Q: What does PBE+D3 give for a sheet of AlOCl (space group Pmmn) (2 layers)?
A: The electron affinity is 2.13 eV.

Q: What does DFT (PBE) give for orthorhombic S3 Sn1 Sr1 (010) (space group Pnma, No. 62) (thickness t = 7.7 Å)?
A: The electron affinity is 4.36 eV.

Q: What does PET-OMat-S+D3(BJ) (machine-learned potential) give for Zn on the In site in rhombohedral Ga1 In1 O3 (space group R32, No. 155) (1-in-8 replacement)?
A: The substitution energy is 1.47 eV.

Q: What does optB88-vdW give for orthorhombic ordered Zr0.5Ti0.5O2 (100) (space group Pmn2_1, No. 31) (thickness t = 3.9 Å) (remark: doubtful: it includes the strain energy of another functional's geometry)?
A: The surface energy is 0.53 J/m².

Task: estimate the r2SCAN meta-GGA result for a neutral Co-on-Ge antisite in Ti4Co7Ge6 (space group Im-3m) (34-atom cell, from the pure elements) (remark: doubtful: it includes the strain energy of another functional's geometry).
Answer: formation energy 1.58 eV

Q: What does MACE-MPA-0 (machine-learned potential) give for Ta on the Ti site in trigonal Ag2 Cd1 O4 Ti1 (space group P-3m1, No. 164) (1-in-4 replacement)?
A: The substitution energy is 1.65 eV.

Task: estimate the DFT (PBEsol) result for monoclinic Al1 B1 N2 (010) (space group Cm, No. 8) (thickness t = 5.3 Å).
Answer: surface energy 1.94 J/m²

Task: estimate the revPBE result for HfSeS (space group Cm) (remark: doubtful: it includes the strain energy of another functional's geometry).
Answer: energy of mixing from HfSe2 and HfS2 in the P-3m1 structure -1.017 meV/atom

Task: estimate the r2SCAN+D3(BJ) result for monoclinic Nb1 O4 V1 (space group P2_1/c, No. 14).
Answer: magnetic moment 0.33 μB per atom

Q: What does DFT-LDA give for Mn on the Si site (site 2 of 2) in trigonal ordered Ge0.75Si0.25 (space group P3m1, No. 156) (1-in-8 replacement) (remark: doubtful: it includes the strain energy of another functional's geometry)?
A: The substitution energy is 2.24 eV.

Q: What does rev-vdW-DF2 give for a neutral S antisite on the W site (site 1 of 3) in trigonal S7 Se1 Ta1 W3 (space group P3m1, No. 156) (vs. pure elements, 36 atoms/cell) (remark: doubtful: it includes the strain energy of another functional's geometry)?
A: The formation energy is 5.53 eV.

Q: What does SevenNet-l3i5+D3(BJ) (machine-learned potential) give for monoclinic ordered CoSi0.5Ge0.5 (space group P2_1, No. 4)?
A: The formation energy is -0.53 eV per atom.

Task: estimate the DFT (PBEsol) result for the (11-20) surface of InGaP2 (space group R-3m) (3.7 Å film).
Answer: surface energy 0.56 J/m²

Task: estimate the DFT-LDA result for Ag on the Cd site in rhombohedral ordered Cd0.5Hg0.5S0.5Te0.5 (space group R3m, No. 160) (1-in-7 replacement).
Answer: substitution energy 1.16 eV

Q: What does PET-OMat-S (machine-learned potential) give for a neutral Zn-site vacancy (site 1 of 4) in trigonal ordered ZnS0.75Se0.25 (space group P3m1, No. 156) (vs. pure elements, 32 atoms/cell)?
A: The formation energy is 3.69 eV.

Q: What does MACE-MPA-0+D3(BJ) (machine-learned potential) give for Sr3SnTi2O9 (space group Cmmm)?
A: The volume is 12.5 Å³ per atom.

Q: What does DFT (PBEsol) give for the (010) surface of MnFeCo2 (space group Imm2) (4.0 Å film)?
A: The work function is 4.65 eV.

Q: What does DFT (PBEsol) give for monoclinic ordered HgSe0.25Te0.5S0.25 (space group Pm, No. 6) (remark: doubtful)?
A: The shear modulus (Hill average) is 14.34 GPa, the Young's modulus (Hill average) is 39.06 GPa, the Poisson's ratio (Hill average) is 0.362, the longitudinal speed of sound in a polycrystal is 2.893 km/s, the transverse speed of sound in a polycrystal is 1.347 km/s and the elastic Debye temperature is 144.2 K.

Q: What does DFT (PBEsol) give for rhombohedral C2 Ga1 Ta1 (11-20) (space group R3m, No. 160) (thickness t = 6.9 Å)?
A: The electron affinity is 3.64 eV.

Task: estimate the DFT (PBEsol) result for Rb on the Ba site in cubic perovskite BZO (1-in-8 replacement).
Answer: substitution energy 4.25 eV

Q: What does PBE+rVV10L give for orthorhombic Ag2 Cu1 Sn1 (space group Pmn2_1, No. 31) (remark: doubtful: it includes the strain energy of another functional's geometry)?
A: The formation energy is 0.02 eV per atom.

Q: What does DFT (PBEsol) give for cubic Mg3 Mn1 Ni8 Sn4 (space group Pm-3m, No. 221)?
A: The density of states within about 0.4 eV of the Fermi level is 0.568 states/eV per atom, the spin polarisation near the Fermi level is -9.42 % and the largest spin moment on one atom is 3.480 μB.

Q: What does r2SCAN meta-GGA give for a neutral Ga antisite on the In site in rhombohedral Ga1 In1 S3 (space group R3c, No. 161) (40 atoms/cell)?
A: The mean outward shift of the defect site's first shell of neighbours is -0.104 Å and the largest shift of a host atom is 0.135 Å.

Task: estimate the DFT-LDA result for monoclinic ordered CdSnAs0.5P1.5 (space group C2, No. 5).
Answer: highest zone-centre vibration of the computed cell 337.6 cm⁻¹ and energy of mixing from CdSnAs2 and CdSnP2 in the I-42d structure 0.902 meV/atom

Q: What does DFT (PBE) give for hexagonal tungsten mononitride (10-10) (space group P6_3/mmc, No. 194) (thickness t = 4.9 Å)?
A: The density of states within about 0.4 eV of the Fermi level is 0.445 states/eV per atom.

Task: estimate the RPBE result for Be3Zn3Se3Te2S (space group P31m).
Answer: electron effective mass 0.17 electron masses

Q: What does PET-OMat-S (machine-learned potential) give for monoclinic ordered In0.125Ga0.625Al0.25As (space group Pm, No. 6)?
A: The shear modulus (Hill average) is 35.66 GPa, the Young's modulus (Hill average) is 89.02 GPa, the highest zone-centre vibration of the computed cell is 349.8 cm⁻¹ and the energy of mixing from Ga3AlAs4 and In3AlAs4 in the Pm structure is 6.962 meV/atom.

Task: estimate the SevenNet-0 (machine-learned potential) result for orthorhombic Mn1 Nb1 P1 (010) (space group Pnma, No. 62) (thickness t = 7.1 Å).
Answer: surface energy 2.13 J/m²

Q: What does PBEsol+D3(BJ) give for the (11-20) surface of Ga2NAs (space group P3m1) (5.4 Å film)?
A: The electron affinity is 4.50 eV.

Q: What does DFT (PBE) give for tetragonal ordered Sn0.5Ge0.5O2 (100) (space group P-42_1m, No. 113) (thickness t = 4.7 Å)?
A: The ionization energy is 7.87 eV.

Q: What does revPBE give for rhombohedral C2 Sc1 V1 (space group R-3m, No. 166)?
A: The density of states within about 0.4 eV of the Fermi level is 0.258 states/eV per atom.

Q: What does vdW-DF-C09 give for a neutral Sc-site vacancy in rhombohedral Al2 N4 Sc1 Y1 (space group R-3m, No. 166) (32 atoms/cell) (remark: doubtful: the moment doesn't fit the electron count, so bands are partly filled on this k-mesh)?
A: The net spin moment of the cell is 1.802 μB and the largest spin moment on one atom is 0.218 μB.